Computed values

the fifth intermediate in the aqueous cleavage of the Si-N bond of Si(NHSiH3)2(OH)-NHSiH3 (a cluster model of silicon nitride) by HF with H3PO4, 3 further explicit waters, etchant at 1 mol/L, its parts already together, associative path; at this point: adduct | B3LYP-D4/C-PCM | length of the Si–N bond to the leaving group 1.709 Å | internuclear separation R(Si–F) of the new bond 1.708 Å | angle θ between the newly formed bond and the bond to the leaving group (LG) 92 °
(43-74) twin boundary in WC-type TaN | GGA-PBEsol (remark: not checked against measurements; a lower structure may exist) | grain boundary formation energy 3.338 J m⁻²
Si(111)–CH3 (one Si–CH3 bond on each surface Si), C atom (in CO2; bonded to 2 O, and to C of the surface) of reacted CO2 (turned into C2H3O2 (with CH3 from the slab, on Si)), coverage 0.87 per nm² | r2SCAN on r2SCAN+rVV10 geometries (remark: other products may be lower) | ground-state Bader charge of C 1.63 e
amorphous 3:1:2 indium-gallium-zinc oxide, O atom (bonded to 2 In and 1 Zn; 2.56 Å from the defect) at an O vacancy (charge +2; the missing O was bonded to 3 In; nearest metals In at 2.1 Å, In at 2.2 Å, In at 2.6 Å, In at 2.7 Å and Zn at 3.6 Å) | r²SCAN (remark: not checked against measurements; a learned potential made the glass; without the cell's charged background, about 0.2 eV higher per unit of positive charge; with the core hole its sign may differ) | initial-state O 1s core-level shift (CLS) from the mean O binding energy in the defect-free film -0.20 eV | defect-induced initial-state shift in the O 1s binding energy of the same atom 0.07 eV
V_Cu at the fcc Cu(311) surface, ideal cut | PBEsol + transition-state theory with r2SCAN vibrations (remark: the same calculation in r2SCAN missed its lab check on pure metals' adatoms) | log10 of the defect diffusivity along [0-11] in cm²/s at 300 °C -7.3 | decimal logarithm of the thickness-weighted surface mass diffusivity δD in cm³/s at 100 °C, [0-11] direction -22.2 | decimal logarithm of the thickness-weighted surface mass diffusivity δD in cm³/s at 300 °C, [0-11] direction -17.9 | decimal logarithm of the thickness-weighted surface mass diffusivity δD in cm³/s at 400 °C, [0-11] direction -16.8
interfacial H in the Ru(0001)/β-Si3N4(0001) coincidence-lattice supercell, one solute atom per 1.58 nm², matched at 25:3 surface cells, rotated by 30°, Si3N4 strained by 2.6% and 2.6% | GGA-PBEsol (remark: the same calculation in r2SCAN missed its lab check; an idealized interface, with no sites tried inside the Si3N4; includes a transfer of charge that parted faces wouldn't have) | Rice-Wang change in work of separation per solute atom, solute on the Si3N4 fracture surface (negative if embrittling) -0.45 eV
W-site Ga in free-standing 2H-WSe2 single layer | dielectric-dependent range-separated hybrid r2SCAN (remark: such values missed their lab check) | (0/+) level relative to the valence band maximum 0.31 eV | (0/+) level's depth below the conduction band minimum 2.27 eV | absolute (+1/0) transition level (vacuum level = 0) -5.46 eV | (-/0) level relative to the valence band maximum 1.44 eV | (-/0) level's depth below the conduction band minimum 1.14 eV | absolute (0/-1) transition level (vacuum level = 0) -4.33 eV
ZB gallium arsenide, Zn substituting for Ga, in the growth that favours it most, with chemical potentials relative to the elements of -0.22 eV for Zn and -0.68 eV for Ga | r2SCAN with HSE06 band edges (remark: not checked against measurements) | defect formation energy of the -1 charge state for EF at the valence band edge 0.54 eV | formation energy with the Fermi level at midgap -0.14 eV
methylated a-SiO2 (SiOCH model) with 2.8 Si-CH3 and 1.4 OH per nm², reaction OH* + Si(OH)(OtBu)3 → C12H27O4Si* + H2O (Si(OH)(OtBu)3 = tris(tert-butoxy)(hydroxy)silane), 1.45 nm² cell | optB88-vdW//r2SCAN+rVV10 (remark: not checked against measurements; one patch of a glass that a learned potential made; the slab may have a lower form) | reaction energy with the products still adsorbed, referenced to the separated reactants -1.19 eV | E(separated products) − E(separated reactants) -0.84 eV | ΔE, separated reactants → separated products, annealed surface -0.99 eV | E_des of the gaseous product 0.35 eV
polar orthorhombic Hf0.5Zr0.5O2 (space group Pca2₁), clamped to the polar phase's (111) plane at 0% biaxial strain, in its own lowest orientation, one quasi-random Hf16Zr16O64 cell | r2SCAN+rVV10 | effective coordination number of hafnium 6.8 | mean Hf bond length 2.133 Å | effective coordination number of zirconium 6.8 | mean Zr bond length 2.145 Å | effective coordination number of oxygen 3.4 | mean O bond length 2.138 Å
gas-phase EI fragmentation pathway Si(SiH3)3 + e⁻ → [Si(SiH3)2]⁺ + SiH3 + 2e⁻ | PBE0-D3(BJ)//ωB97X-D3(BJ) (remark: not checked against measurements) | thermodynamic threshold (T = 0 K) 10.54 eV
4H-silicon carbide (P63mc), N–P complex (N_C–P_C), 4H polytype, charge +1, spin 1/2, on the hexagonal site of C and the hexagonal site of C, about C1 symmetry, nucleus: Si with 3 C at 1.86 to 1.87 Å and 1 N at 1.88 Å, 3.14 Å from the atom with the most spin | HSE (remark: sensitive to the k-mesh) | ∫(ρ↑ − ρ↓) dV over the atom's Voronoi cell 0.020 electrons | s-orbital spin population in the atom's PAW sphere 0.002 electrons | PAW-sphere p spin population of the atom 0.007 electrons | Nd↑ − Nd↓ in the atom's PAW sphere 0.002 electrons
step in which adsorbed (CH3)3CN and adsorbed O react to give adsorbed CH3C(CH2)(CH3)N and adsorbed OH on Mo(111) | harmonic transition-state theory on r2SCAN+rVV10//rev-vdW-DF2 (remark: the same calculation in rev-vdW-DF2 missed its lab check on barriers) | 200 °C forward rate constant per site at unit coverages, log10(k/s⁻¹) 2.8 | 300 °C forward rate constant per site at unit coverages, log10(k/s⁻¹) 4.5 | 400 °C forward rate constant per site at unit coverages, log10(k/s⁻¹) 5.7 | log10 of the reverse rate constant in s⁻¹ at 300 °C, per site at unit coverages 7.2
monoclinic boron carbide (B4C) (Cm), Ni interstitial | HSE (remark: a lower state may be missing; this method missed its lab check on levels) | photoluminescence linewidth at 300 K for recombination of a conduction-band electron with the defect in charge state +1 0.34 eV
1:1 reaction of aqueous [SiO2(OH)2]²⁻ with dissolved C2H2O4 yielding [Si(C2O4)(OH)4]²⁻, ligand, in any protonation state: oxalate | DLPNO-CCSD(T)/CBS//B3LYP-D4 plus ωB97M-V/SMD solvation with no outer waters (remark: not checked against measurements, and ωB97M-V/SMD's mean absolute error on binding constants is 8.1 log units) | log K at 25 °C 21.1
monoclinic IGZO (InGaZnO4) (P2/m), P substituting for O, Ga and Zn ordered in rows, charge +1, on the O site with 2 Ga at 1.90 Å and 2 Zn at 1.99 to 2.34 Å, atom: Ga with 4 O at 1.87 to 2.31 Å and 1 P at 2.28 Å, 2.3 Å from the defect | r2SCAN ΔSCF (remark: such values missed their lab check, which had only other elements) | EB(Ga 2p) − EB(Ga 2p, perfect crystal) -0.08 eV | initial-state term of ΔEB(Ga 2p) (defective minus perfect crystal) 0.28 eV | final-state term of the Ga 2p CLS (referenced to the defect-free bulk) -0.36 eV
neutral Li atom interacting with a neutral Cu atom in vacuum, lowest electronic state found | scalar-relativistic r2SCAN | ε_HOMO(R = 0.07 Å) -4.40 eV | ε_HOMO(R = 0.1 Å) -4.35 eV | ε_HOMO(R = 0.125 Å) -4.31 eV | ε_HOMO(R = 0.15 Å) -4.25 eV | ε_HOMO(R = 0.2 Å) -4.12 eV | ε_HOMO(R = 0.25 Å) -4.01 eV
Ge(001) with an overlayer of HfO2, Ge atom (bonded to 1 H at 1.52 Å and 3 Ge at 2.43 to 2.48 Å; 0.6 Å into the Ge from the interface) in a stack | PBEsol ΔSCF on HSE06 geometries (remark: atoms' shifts narrowly missed their lab check; one small model of the interface) | Ge 2p core-electron binding energy shift (ΔCEBE), with the average inside the germanium set to zero -0.37 eV | initial-state Ge 2p core-level shift with respect to the average line position in the Ge interior -0.42 eV | ΔBE(Ge 2p) from final-state screening (vs. germanium interior average) 0.05 eV
wurtzite GaN with Ca on 8.33% of the cation sites and Zr on 8.33% of the cation sites, stress-free, one quasi-random Ga40Ca4Zr4N48 cell | GGA-PBEsol (remark: the same calculation in r2SCAN+rVV10 missed its lab check) | high-frequency dielectric constant perpendicular to the c axis 6.26 | out-of-plane optical dielectric constant (parallel to c) 6.46
gaseous InF3(C2H4)⁻, doublet, anion of: (ethylene)trifluoroindium | ωB97X-D3(BJ) | In–F distance (center to ligand) 2.007 Å | center-to-ligand d_min(In–C) 2.202 Å | max. central atom-ligand distance d(In-C) 3.018 Å | smallest C2H4-In-F angle 104 degrees | largest C2H4-In-F angle 128 degrees | F–In–F interatomic angle 106 °
beta-ditantalum hydride, r2SCAN structure, axes a < b < c | GGA-PBEsol | average carrier speed at the Fermi level 6.33 ×10⁵ m/s
F at the symmetric Σ9 (221)[1-10] tilt GB in Rh (fcc), substituting for Rh, 1.15 solute atoms per nm² | r2SCAN + Landauer transport (remark: this method missed its lab check on pure metals' clean boundaries; may not be converged) | additional specific resistance due to the solute 0.027 fΩ m² | specific resistance (resistance × area) 0.431 fΩ m² | 1 − T̄ (T̄ = mean electron transmission probability) 49.3 % | Landauer conductance per unit area 1.144 ×10¹⁵ S/m²
interstitial O in amorphous In-Ga-Zn oxide (In:Ga:Zn = 1:1:2), at a site where it rests at charge 0 as a peroxide ion, with O bonded to Ga at 1.96 Å, Zn at 2.06 Å, and O bonded to Ga at 1.88 Å, Zn at 1.93 Å | HSE06 (relaxed in HSE06) (remark: a learned potential made the glass; not checked against measurements, and a related check on crystals missed; one site in one model) | (-/0) level's depth below the conduction band minimum 1.25 eV | (2-/-) level's depth below the conduction band minimum 1.59 eV | (2-/0) level relative to the valence band maximum 1.04 eV | (-/0) level relative to the valence band maximum 1.21 eV | (2-/-) level relative to the valence band maximum 0.87 eV
aluminum-doped HfO2, antipolar orthorhombic phase (Pbca), 6.25% of cation sites doped, 1.56% of oxygen sites vacant as compensation, clamped to the polar phase's (111) plane at +2% biaxial strain, in its own lowest orientation, one quasi-random Hf30Al2O63 cell | r2SCAN+rVV10 | volume per cation 33.29 Å^3 | σ∥ (mean in-plane stress, tensile positive) 7.4 GPa
monocation [Sc(HPO4)(H2O)5]⁺ in water solution, pentagonal bipyramidal, singlet, ligand bound by 2 phosphoryl O, protonated at phosphoryl O; ligand, in any protonation state: phosphate | B3LYP-D4/C-PCM with 12 explicit outer waters | mean length of the Sc–O bonds to the ligand's phosphoryl donors 2.173 Å | mean Sc–O(water) bond distance 2.203 Å | nHB donated to outer-shell waters 11 | number of hydrogen bonds donated to the solute by outer-shell water molecules 7
rock salt AlN with In on 33.3% of the cation sites, stress-free, one quasi-random Al32In16N48 cell | GGA-PBEsol (remark: the same calculation in r2SCAN+rVV10 missed its lab check) | E − Ewz 469.3 meV per formula unit
rock-salt-structured MgO with Mg-site Be substitution (5 in 16 f.u.), one quasi-random cell, stress-free, space group P1 | r2SCAN+rVV10 (remark: not checked against measurements) | Mg effective coordination number 5.6 | maximum Mg displacement from the ideal position 0.25 Å | maximum O displacement from the ideal position 0.38 Å
a-Ga2O3, Ga atom (bonded to 5 O; 3.72 Å from the defect) at interstitial H (charge -1; as a hydroxyl; nearest metals Ga at 2.4 Å, Ga at 2.6 Å, Ga at 2.7 Å, Ga at 2.8 Å and Ga at 2.9 Å) | r²SCAN (remark: such values missed their lab check; a learned potential made the glass; metals trap two of the electrons, and in HSE06 such forms are almost never as stable as charge +1; includes a lasting rearrangement of the glass) | gallium-71 quadrupolar coupling C_Q 8.9 MHz | ηQ 0.72
twin boundary on (123) in the C54 phase of TiSi2, with a the shortest axis and c the longest | RPBE (remark: not checked against measurements; a lower structure may exist) | separation energy 2.19 J m⁻²
gaseous TaFCl⁺, triplet, cation of: chlorofluorotantalum | ωB97X-D3(BJ) | R_Ta–F 1.810 Å | R_Ta–Cl 2.197 Å | Cl–Ta–F angle 122 °
single W-for-Si substitution in the top atomic layer of the Si-terminated (112) facet of tetragonal-phase MoSi2 | rev-vdW-DF2 (remark: this method missed its lab check on pure metals) | formation energy of substitutional W on the Si site (referenced to the elemental solids) 2.67 eV | impurity segregation energy, E(this site) − E(same site type 4.4 Å deep) 0.20 eV
α-PbO2-type polymorph of TiO2 with 1 Y-for-Ti and 1 F-for-O substitutions in 8 f.u., lowest arrangement found, stress-free | LDA (remark: the same calculation in r2SCAN+rVV10 missed its lab check; the α-PbO2-type cell is partly reconstructed; these methods wrongly put other TiO2 phases below rutile; the α-PbO2-type cell's phonons weren't tested) | ΔE vs. rutile -46.8 meV per formula unit